Calculated properties

Calculations on holes in SrSnSi3O9 [P-6c2] with r2SCAN with spin–orbit coupling yield a thermopower at 600 K for a doping level of 1e+18 cm⁻³ of 763 μV/K, a thermopower at 600 K for a doping level of 1e+19 cm⁻³ of 564 μV/K, a thermopower at 600 K for a doping level of 1e+20 cm⁻³ of 366 μV/K and a thermopower at 600 K for a doping level of 1e+21 cm⁻³ of 167 μV/K.
Calculations on CsTa3O6(SeO3)2 [P-3m1] with DFT-HSE06 yield an optical dielectric constant of 3.60, a refr. index of 1.90, a linear birefringence of 0.300, a reflectance in the transparent region below the gap of 0.096 and a high-frequency polarizability α∞ of 31.5 Å³ per formula unit.
With DFT-r2SCAN, we obtain for Ba3Sc2TeO9 [P63mc] (remark: signs depend on the cell's orientation) a 13 component of the linear electro-optic tensor r of 1.10 pm/V, a 51 component of the linear electro-optic tensor r of -0.72 pm/V and a 33 component of the linear electro-optic tensor r of -0.12 pm/V.
Calculations on CaCu5-type YNi5 with DFT-r2SCAN yield a mean coefficient of linear thermal expansion at 1000 K of 11.8 ppm/K and a mean coefficient of linear thermal expansion at 1300 K of 12.0 ppm/K.
Calculations on TaW [Imma] with PBEsol with spin–orbit coupling yield a Drude plasma frequency of 6.7 eV, a square root of the mean-square Fermi velocity of 0.65 ×10⁶ m/s, a total density of states at EF (spin up + spin down) of 0.68 per eV per atom, a λep of 0.31, a transport e-ph coupling strength (λtr) of 0.30 and a phonon energy at which the cumulative transport electron-phonon coupling reaches half its total of 18 meV.
Calculations on Fe5O7 [Cm] with DFT-HSE06 yield an optical dielectric constant of 6.80, a refr. index of 2.61, a linear birefringence of 0.274, a reflectance in the transparent region below the gap of 0.199 and a high-frequency polarizability α∞ of 18.5 Å³ per formula unit.
With r2SCAN+U, we obtain for Cs2NaVF6 [C2/m] an rms displacement u_rms of V along [100] at T = 298 K of 0.096 angstrom, a r.m.s. amplitude of vibration of vanadium parallel to the b axis at 298 K of 0.095 angstrom, a u_rms,∥c(V, 298 K) of 0.093 angstrom, an rms displacement u_rms of F along [100] at T = 298 K of 0.134 angstrom, a r.m.s. amplitude of vibration of fluorine parallel to the b axis at 298 K of 0.132 angstrom and a u_rms,∥c(F, 298 K) of 0.134 angstrom.
With DFT-r2SCAN, we obtain for SrAgO2 [C2/m] a one-dimensional rms displacement of Ag atoms at 0 K of 0.041 angstrom, a one-dimensional rms displacement of Sr atoms at 0 K of 0.041 angstrom and a one-dimensional rms displacement of O atoms at 0 K of 0.060 angstrom.